Calculated properties

Compound, Symmetry, Case, Method, max. displacement of host atoms [Å]
KCd2F5, Immm, "neutral hydrogen interstitial, calculated in a cell of 32 atoms", r2SCAN, 0.571
Ca2RuIr3Si4, P-4m2, "neutral ruthenium interstitial, calculated in a cell of 40 atoms", r2SCAN, 0.922
CsVF3, Pm-3m, "neutral F interstitial, 30-atom cell", r2SCAN, 1.054
InAl2BN4, P-42m, "neutral nitrogen monovacancy, calculated in a cell of 32 atoms", HSE06, 0.429
In5GaP3As3, Pmm2, "neutral gallium interstitial, calculated in a cell of 24 atoms", r2SCAN, 0.198
AcHgO6I, P312, "neutral mercury interstitial, calculated in a cell of 27 atoms", r2SCAN, 0.255
MgCdZn4S6, P3m1, "neutral H interstitial, 36-atom cell", r2SCAN, 0.519
MgZnSn3O8, Cm, "neutral Sn interstitial, 26-atom cell", HSE06, 1.813